First-principles data

With DFT-LDA, we obtain for a (010) slab of Ga$_{3}$AsN$_{2}$ in Cmc2$_{1}$, no. 36 (8.9 Å thick) a surface formation energy of 1.2 J m-2. With r2SCAN meta-GGA, we obtain for a (110) slab of sylvite (KCl) (11.3 Å thick) a surface formation energy of 0.3 J m-2. As measured, KCl (Fm-3m) has a mean surface energy of 0.11 J/m² (298 K). Calculations on a (11-20) slab of NaCrSe$_{2}$ in R-3m, no. 166 (7.3 Å thick) with r2SCAN meta-GGA yield a surface formation energy of 0.7 J m-2. With DFT (PBE), we obtain for a (111) slab of Cu$_{2}$O in Pn-3m, no. 224 (7.5 Å thick) a surface formation energy of 0.8 J m-2. With r2SCAN meta-GGA, we obtain for a (100) slab of Pb$_{2}$Be$_{2}$MgS$_{5}$ in C2/m, no. 12 (19.3 Å thick) (remark: doubtful: it includes the strain energy of another functional's geometry) a surface formation energy of 0.1 J m-2. Calculations on a (100) slab of ordered HgSe$_{0.4}$Te$_{0.6}$ in C2, no. 5 (10.3 Å thick) with DFT (PBE) (remark: doubtful: the cells may differ in a second way, such as a distortion that only some of them made, so their differences needn't come from the stated change) yield a surface formation energy of 0.2 J m-2. Calculations on the (001) surface of bcc Fe in Im-3m (7.0 Å film) with MEAM (force field) yield a surface formation energy of 2.5 J m-2. Experimentally, Fe (Im-3m) has a mean surface energy of 1.95 J/m² (in ultra high vacuum or helium). With DFT (PBE), we obtain for a (010) slab of baddeleyite-type HfO$_{2}$ (10.4 Å thick) a surface formation energy of 2.4 J m-2. Calculations on a (100) slab of ordered Zr$_{0.5}$Ti$_{0.5}$Sn in Pmn2$_{1}$, no. 31 (6.3 Å thick) with PET-MAD-S 1.6 (machine-learned potential) yield a surface formation energy of 1.3 J m-2. Calculations on a (100) slab of In$_{2}$AlP$_{2}$Sb in Imm2, no. 44 (4.2 Å thick) with PBEsol+D3(BJ) (remark: doubtful: it includes the strain energy of another functional's geometry) yield a surface formation energy of 0.8 J m-2. With r2SCAN meta-GGA, we obtain for a (11-20) slab of Si$_{5}$C in P3m1, no. 156 (7.2 Å thick) (remark: doubtful: it includes the strain energy of another functional's geometry) a surface formation energy of 1.1 J m-2. With DFT (PBE), we obtain for a (11-20) slab of KCaCO$_{3}$F in P-6m2, no. 187 (10.3 Å thick) a surface formation energy of 0.4 J m-2.